the reaction AlH3(N(CH3)3)* → AlH3* + N(CH3)3* on Al/Ni-terminated NiAl(110) precovered with 0.6 iPr-amd per nm² (1.64 nm² cell, iPr-amd: N,N'-diisopropylacetamidinate) was studied in r2SCAN+rVV10//rev-vdW-DF2 (remark: the same calculation in rev-vdW-DF2 missed its lab check on clean surfaces' barriers; only an estimate, as no saddle converged; the clean surface's cell may differ in width; the clean surface's value is doubtful), where its ΔΔE_TS (covered − clean, each vs. gas phase) equals -0.03 eV.
Within rev-vdW-DF2, the reaction SiH3Cl* → SiH3* + Cl* on Si-terminated CoSi2(111) precovered with 2.7 Me-amd per nm² (1.49 nm² cell, Me-amd: N,N'-dimethylacetamidinate) (remark: this method missed its lab check on clean surfaces' barriers; the layer has a lower arrangement that the search missed; the saddle is mainly another motion than the bond's breaking; the clean surface's cell may differ in width; it binds differently on the clean surface) is found to have a ΔΔE_TS (covered − clean, each vs. gas phase) of -0.23 eV.
the reaction SiH2I2* → SiH2I* + I* on Si-terminated PtSi(011) (axes b < a < c) precovered with 4.4 PF3 per nm² (A = 1.58 nm²) was studied in optB88-vdW//rev-vdW-DF2 (remark: the same calculation in rev-vdW-DF2 missed its lab check on clean surfaces' barriers; the layer has a lower arrangement that the search missed; the surface itself rearranges; the layer rearranges into a higher form than its reference, and a lower one may exist; the search may have missed a lower arrangement of the layer; it binds differently on the clean surface), where its ΔΔE_TS (covered − clean, each vs. gas phase) equals 0.41 eV.
Within r2SCAN+rVV10//rev-vdW-DF2, the reaction Rh(CH2CHCH2)(CO)2* → Rh(CO)2* + CH2CHCH2* on Al/Rh-terminated RhAl(110) precovered with 15.8 Al per nm² (1.01 nm² cell) (remark: the same calculation in rev-vdW-DF2 missed its lab check on clean surfaces' barriers; the surface itself rearranges; DFT didn't follow the whole path; the saddle is mainly another motion than the bond's breaking; it binds differently on the clean surface) is found to have a ΔΔE_TS (covered − clean, each vs. gas phase) of 1.01 eV.